| crystal | symmetry | system | expt. | functional | remark | result |
|---|---|---|---|---|---|---|
| monoclinic Mg₂Cd₂ZnS₅ | Cm | Zn-site Ag, 1 in 5 | - | r2SCAN meta-GGA | - | total magnetic moment per cell 1 μB; maximum site-projected spin moment 0.223 μB |
| rhombohedral Y₄Ag₂InGa | R3̄m | neutral antisite Ga on the Y sublattice (14-fold site), 32-atom cell | - | HSE06 hybrid DFT | - | N(E) within ~0.4 eV of E_F 0.482 states/eV per atom |
| rhombohedral zinc selenide (ZnSe) | R3m | (112̄0)-oriented surface, 8.0 Å film | bulk ZnSe (F-43m): band gap = 2.67 eV (300 K, direct) | HSE06 hybrid DFT | - | calculated energy band gap 3.17 eV |
| awaruite (Ni₃Fe) | - | - | saturation moment per atom = 1.22 μB (single crystal, 300 K, atomically ordered, volume magnetization) | GGA-PBEsol | - | magnetization M 1.18 μB/atom |
| monoclinic Ca₄HfPtO₈ | P2/m | - | - | DFT-LDA | doubtful | directionally averaged hole effective mass (harmonic mean) 3.124 m_e |
| monoclinic SrGeP₂O₈ | C2/m | P-site Si, 1 in 8 | - | HSE06 hybrid DFT | - | length of lattice vector a 7.966 Å; unit cell dimension b 5.118 Å; c-axis length 7.328 Å; ⟨d⟩ from the doped site to its 4 NNs 1.620 Å; relative change in volume per atom 0.662 % |
| trigonal HfV₈MoW₂ | P3m1 | - | - | PET-OMat-S (machine-learned potential) | - | bulk modulus B_0 194 GPa |
| orthorhombic zirconium pyrophosphate (ZrP₂O₇) | Pnnm | - | - | HSE06 hybrid DFT | - | calculated energy band gap 6.11 eV |
| ZrGa2-type TiAl₂ | - | Al-site Sn (site 1 of 3), 1 in 24 | - | r2SCAN meta-GGA | - | N(E) within ~0.4 eV of E_F 0.438 states/eV per atom |
| rhombohedral Y₅Hf₃As₈ | R3̄m | As-site Ge (next to 3 Hf and 3 Y), 1 in 16 | - | r2SCAN meta-GGA | - | length of lattice vector a 7.969 Å; c-axis length 19.64 Å; ⟨d⟩ from the doped site to its 6 NNs 2.802 Å; relative change in volume per atom 0.207 % |
| orthorhombic SrMg₂In₆ | Immm | neutral vacant Sr site, 36-atom cell | - | r2SCAN meta-GGA | - | N(E) within ~0.4 eV of E_F 0.354 states/eV per atom |
| Ir7Al | Fm-3m | neutral Ir-on-Al antisite, 32-atom cell | - | r2SCAN meta-GGA | - | N(E) within ~0.4 eV of E_F 0.750 states/eV per atom |
| trigonal HfZrCTe (112̄0) | P3̄m1 | 3.5 Å film | - | HSE06 hybrid DFT | - | N(E) within ~0.2 eV of E_F 0.693 states/eV per atom |
| monoclinic Pt₄S₄Se₃Te | Pm | neutral antisite S on the Pt sublattice (site 2 of 4), 24-atom cell, from the pure elements | - | MACE-MPA-0 (machine-learned potential) | doubtful: it includes the strain energy of another functional's geometry | defect formation energy 2.47 eV |
| Hf₃Se₂ | - | atomically thin sheet | - | HSE06 hybrid DFT | - | workfunction 3.88 eV |
| trigonal CsMgTlCl₆ | P312 | Cl-site S, 1 in 18 | - | HSE06 hybrid DFT | - | length of lattice vector a 6.669 Å; c-axis length 7.886 Å; ⟨d⟩ from the doped site to its 2 NNs 2.585 Å; relative change in volume per atom 0.690 % |